Relaxed structures from a DFT study of the reaction GeH4(g) → GeH3* + H* (dissociative adsorption; GeH3 goes to the N atom and H to the In atom) at two top atoms that face each other across a trough (bare In and bare N) on clean InN(10-10)

They can include metastable forms and reference structures, such as a clean host or a free molecule. Learned potentials proposed many of the starting structures, and made any amorphous part.

A slab (GeH20In48N48), relaxed in r2SCAN+rVV10 with the first 48 atoms held:
117
Lattice="14.1508 0 0 0 11.4112 0 0 0 25" pbc="T T F"
H 0 5.147 6
H 3.538 5.147 6
H 7.075 5.147 6
H 10.613 5.147 6
H 0 10.852 6
H 3.538 10.852 6
H 7.075 10.852 6
H 10.613 10.852 6
H 0 2.487 6.701
H 3.538 2.487 6.701
H 7.075 2.487 6.701
H 10.613 2.487 6.701
H 0 8.193 6.701
H 3.538 8.193 6.701
H 7.075 8.193 6.701
H 10.613 8.193 6.701
In 0 0 7.658
In 3.538 0 7.658
In 7.075 0 7.658
In 10.613 0 7.658
N 0 2.165 7.658
N 3.538 2.165 7.658
N 7.075 2.165 7.658
N 10.613 2.165 7.658
In 0 5.706 7.658
In 3.538 5.706 7.658
In 7.075 5.706 7.658
In 10.613 5.706 7.658
N 0 7.87 7.658
N 3.538 7.87 7.658
N 7.075 7.87 7.658
N 10.613 7.87 7.658
In 1.769 2.853 8.68
In 5.307 2.853 8.68
In 8.844 2.853 8.68
In 12.382 2.853 8.68
N 1.769 5.018 8.68
N 5.307 5.018 8.68
N 8.844 5.018 8.68
N 12.382 5.018 8.68
In 1.769 8.558 8.68
In 5.307 8.558 8.68
In 8.844 8.558 8.68
In 12.382 8.558 8.68
N 1.769 10.723 8.68
N 5.307 10.723 8.68
N 8.844 10.723 8.68
N 12.382 10.723 8.68
N 1.768 2.129 10.703
N 5.311 2.131 10.705
N 8.844 2.129 10.702
N 12.378 2.132 10.704
In 1.769 5.655 10.737
In 5.307 5.654 10.737
In 8.843 5.655 10.736
In 12.382 5.654 10.736
N 1.768 7.836 10.703
N 5.306 7.835 10.703
N 8.843 7.835 10.702
N 12.384 7.834 10.702
In 1.769 11.361 10.738
In 5.309 11.363 10.738
In 8.842 11.363 10.735
In 12.383 11.364 10.735
In 3.539 2.844 11.695
In 7.082 2.846 11.705
In 10.607 2.849 11.702
In 14.149 2.845 11.695
In 10.614 8.545 11.693
In 0 8.551 11.696
In 3.538 8.552 11.695
In 7.075 8.55 11.695
N 0 4.999 11.768
N 3.537 4.998 11.767
N 7.075 4.999 11.766
N 10.613 5.002 11.765
N -0.001 10.705 11.77
N 3.539 10.705 11.77
N 7.078 10.704 11.772
N 10.613 10.699 11.76
N 0.001 2.115 13.78
N 3.537 2.115 13.78
N 7.083 2.119 13.782
N 10.606 2.119 13.776
N 3.538 7.822 13.778
N 7.077 7.82 13.778
N 10.615 7.82 13.778
N 14.148 7.822 13.781
In 3.539 5.666 13.881
In 7.085 5.661 13.882
In 10.605 5.66 13.883
In 14.146 5.665 13.884
In 0 11.373 13.885
In 3.54 11.372 13.886
In 7.078 11.377 13.885
In 10.613 11.376 13.861
In 1.769 3.004 14.544
In 5.31 3.001 14.539
In 12.377 2.996 14.539
In 1.768 8.705 14.545
In 5.307 8.706 14.541
In 8.845 8.705 14.538
In 12.38 8.71 14.544
In 8.845 2.986 14.615
N 1.768 5.024 14.824
N 5.309 5.02 14.821
N 8.845 5.021 14.833
N 12.378 5.015 14.824
N 1.769 10.724 14.828
N 5.311 10.726 14.831
N 8.851 10.727 14.839
N 12.375 10.732 14.832
H 8.766 1.959 16.532
H 10.783 0.513 16.818
Ge 9.522 1.004 17.506
H 8.554 11.323 17.901
H 9.864 1.9 18.695

A slab (GeH20In48N48), relaxed in r2SCAN+rVV10 with the first 48 atoms held:
117
Lattice="14.1508 0 0 0 11.4112 0 0 0 25" pbc="T T F"
H 0 5.147 6
H 3.538 5.147 6
H 7.075 5.147 6
H 10.613 5.147 6
H 0 10.852 6
H 3.538 10.852 6
H 7.075 10.852 6
H 10.613 10.852 6
H 0 2.487 6.701
H 3.538 2.487 6.701
H 7.075 2.487 6.701
H 10.613 2.487 6.701
H 0 8.193 6.701
H 3.538 8.193 6.701
H 7.075 8.193 6.701
H 10.613 8.193 6.701
In 0 0 7.658
In 3.538 0 7.658
In 7.075 0 7.658
In 10.613 0 7.658
N 0 2.165 7.658
N 3.538 2.165 7.658
N 7.075 2.165 7.658
N 10.613 2.165 7.658
In 0 5.706 7.658
In 3.538 5.706 7.658
In 7.075 5.706 7.658
In 10.613 5.706 7.658
N 0 7.87 7.658
N 3.538 7.87 7.658
N 7.075 7.87 7.658
N 10.613 7.87 7.658
In 1.769 2.853 8.68
In 5.307 2.853 8.68
In 8.844 2.853 8.68
In 12.382 2.853 8.68
N 1.769 5.018 8.68
N 5.307 5.018 8.68
N 8.844 5.018 8.68
N 12.382 5.018 8.68
In 1.769 8.558 8.68
In 5.307 8.558 8.68
In 8.844 8.558 8.68
In 12.382 8.558 8.68
N 1.769 10.723 8.68
N 5.307 10.723 8.68
N 8.844 10.723 8.68
N 12.382 10.723 8.68
N 1.773 2.132 10.704
N 5.307 2.129 10.702
N 8.841 2.131 10.704
N 12.382 2.13 10.704
In 1.769 5.654 10.737
In 5.307 5.654 10.736
In 8.844 5.654 10.737
In 12.382 5.655 10.737
N 1.767 7.834 10.702
N 5.307 7.835 10.702
N 8.845 7.835 10.702
N 12.382 7.835 10.703
In 1.769 11.364 10.736
In 5.307 11.363 10.735
In 8.843 11.364 10.737
In 12.381 11.361 10.738
In 0.002 2.845 11.696
In 3.544 2.846 11.705
In 7.07 2.846 11.704
In 10.612 2.845 11.695
In 3.537 8.549 11.693
In 0 8.551 11.695
In 7.076 8.55 11.693
In 10.613 8.552 11.695
N 0 4.998 11.767
N 3.538 4.999 11.764
N 7.076 4.999 11.765
N 10.613 4.998 11.767
N 0.001 10.705 11.768
N 3.538 10.702 11.765
N 7.074 10.703 11.77
N 10.611 10.705 11.769
N 0.001 2.115 13.78
N 3.546 2.119 13.781
N 7.071 2.118 13.78
N 10.613 2.114 13.78
N 0 7.82 13.78
N 3.537 7.818 13.776
N 7.075 7.819 13.776
N 10.613 7.821 13.779
In 0.002 5.664 13.883
In 3.546 5.66 13.88
In 7.067 5.661 13.88
In 10.611 5.665 13.882
In 0 11.372 13.884
In 3.537 11.376 13.872
In 7.074 11.376 13.881
In 10.61 11.372 13.886
In 1.774 2.998 14.544
In 8.841 3 14.541
In 12.383 3.001 14.543
In 1.77 8.705 14.542
In 5.306 8.704 14.536
In 8.842 8.706 14.54
In 12.382 8.706 14.544
In 5.309 2.986 14.613
N 1.772 5.018 14.822
N 5.307 5.022 14.832
N 8.842 5.02 14.822
N 12.382 5.02 14.824
N 1.774 10.725 14.828
N 5.303 10.724 14.834
N 8.84 10.726 14.834
N 12.382 10.725 14.827
H 5.455 1.997 16.53
H 3.585 0.445 17.043
Ge 4.912 0.961 17.561
H 5.976 11.315 17.745
H 4.724 1.791 18.831
